First-principles data

SiO2(101) (α-cristobalite) with a surface hydroxyl density of 4.9 nm⁻² in the form of single silanols, etch step (*O)3Si(OH) + HCl(g) → (*O)3SiCl + H2O(g) (HCl replacing OH), cell area 1.63 nm² / r²SCAN+rVV10 (remark: not checked against measurements) / adsorption energy of the unreacted molecule (negative = exothermic) -0.44 eV / net reaction energy including product desorption, relative to the separated reactants 0.30 eV / best-site net reaction energy including product desorption, relative to the separated reactants 0.20 eV / energy of the adsorbed products relative to the separated reactants, before desorption -0.09 eV / ΔE_des of the gaseous product 0.39 eV